Calculated properties

According to DFT-PBEsol, Pb on the As site in lanthanum platinum arsenide LaPtAs [P63/mmc, hexagonal] (substitution level 1/12) has a ΔE_sub of 1.91 eV.
According to DFT-HSE06, P on the O site in columbite-type SnO2 (substitution level 1/16) (remark: doubtful: it includes the strain energy of another functional's geometry) has a ΔE_sub of 6.27 eV.
According to r2SCAN+SOC, As substituting for Te (next to 1 Sn, 1 Ti and 1 Zr) in Zr2TiSnTe8 [P2/m] (1 in 16) (remark: doubtful: it includes the strain energy of another functional's geometry) has a ΔE_sub of 1.01 eV.
According to PET-OMat-S (machine-learned potential), Mg on the Pt site in A15 Nb3Pt [Pm-3n, cubic] (substitution level 1/8) has a ΔE_sub of 2.86 eV.
At the DFT-PBEsol level, La on the Ba site in Ba-Mn-Al compound BaMnAl3 [Pm-3m, cubic] (substitution level 1/8) shows a ΔE_sub of -0.69 eV.
At the optPBE-vdW level, P substituting for Se in In3Se4 [P-43m] (1 in 16) (remark: doubtful: it includes the strain energy of another functional's geometry) shows a ΔE_sub of 0.29 eV.
At the DFT-HSE06 level, Pb on the Al site (next to 6 Al, 2 Pt and 6 Rh) in Rh-Pt-Al compound Rh5PtAl6 [C2/m, monoclinic] (substitution level 1/18) shows a ΔE_sub of 3.73 eV.
At the optB88-vdW level, Br on the Cl site (6-fold site) in cesium lithium chloride CsLiCl2 [P4/nmm, tetragonal] (substitution level 1/16) (remark: doubtful: it includes the strain energy of another functional's geometry) shows a ΔE_sub of 0.37 eV.